When Pt₃CuGa in No. 15 is calculated with r2SCAN meta-GGA, the N_5d(EF) of Pt in states/(eV·Pt atom) is 0.44, the N_3d(EF) of Cu in states/(eV·Cu atom) is 0.18, the N_4s(EF) of Ga in states/(eV·Ga atom) is 0.067 and the N_4p(EF) of Ga in states/(eV·Ga atom) is 0.21.

When Y(SH)₂I in No. 11 is calculated with r²SCAN+rVV10, the cell volume per atom is 20.6 Å3/atom.

When TiGa₂ in No. 65 is calculated with r2SCAN meta-GGA (remark: metallic, and in good metals electrons carry most of the heat), the bulk/shear modulus ratio is 1.55, the longitudinal sound velocity vL is 5.65 km s⁻¹, the vt is 3.33 km s⁻¹, the average elastic wave velocity vm is 3.69 km s⁻¹, the Debye temperature TD is 442 K and the amorphous limit of the lattice thermal conductivity is 1.1 W/mK.

We ran r2SCAN meta-GGA on U₄PSe₃ in No. 10 and found that its average atomic basin volume of uranium from Bader analysis is 22.5 Å3, its average atomic basin volume of phosphorus from Bader analysis is 25.9 Å3 and its average atomic basin volume of selenium from Bader analysis is 27.1 Å3.

We ran r2SCAN meta-GGA on UTcNi₂ in No. 123 and found that its electronic density of states N(EF) with SO coupling is 1.01 per eV per atom.

We ran r2SCAN meta-GGA on Yb2Fe17 in P63/mmc and found that its μ0M is 2.01 T and its spin polarization at the Fermi level is -69 %.

We ran r2SCAN meta-GGA on K₃MgPu₂O₉ in No. 164 and found that its cell volume per atom is 14.2 Å3/atom.

When NaSnF₅ in No. 15 is calculated with r2SCAN meta-GGA, the principal EFG component Vzz at the Na site is -1.09 ×10²¹ V/m², the EFG asymmetry parameter η at the Na site is 0.55, the absolute value of eQV_zz/h at the sodium nucleus is 2.74 MHz, the highest pure quadrupole resonance frequency of sodium is 1.44 MHz, the principal EFG component Vzz at the Sn site is 20.6 ×10²¹ V/m² and the EFG asymmetry parameter η at the Sn site is 0.14.

We ran r²SCAN+SOC on C₁₈H₃₀Br₂N₆O₈ in No. 2 and found that its valence-band spin-splitting energy is 0.00 meV, its VB spin-splitting coefficient α is 0.00 eV Å, its spin splitting of the conduction band is 0.00 meV and its coefficient α of the linear-in-k spin splitting in the conduction band is 0.00 eV Å.

When HfZr2N3 in P-3m1 is calculated with r2SCAN meta-GGA, the interband contribution to ε2 at 0.5 eV is 68, the interband contribution to ε2 at 0.75 eV is 15, the interband contribution to ε2 at 1 eV is 5.8, the interband contribution to ε2 at 1.25 eV is 3.0, the interband contribution to ε2 at 1.5 eV is 1.8 and the interband contribution to ε2 at 2 eV is 0.94.

We ran r²SCAN+U+rVV10 shifted to the HSE06 gap on CsLiMoBr₆ in No. 5 and found that its RI at 589 nm (vibration direction 30° from a) is 1.89, its refractive index along the b axis at 589 nm is 1.98 and its principal refractive index at 589 nm (axis inclined 31° to c) is 2.19.

When Rb4CaPu3O8 in R-3m is calculated with r²SCAN+U, the abs(m_spin) on Pu (SOC) is 3.99 μB and the net spin moment with SOC is 13.55 μB per formula unit.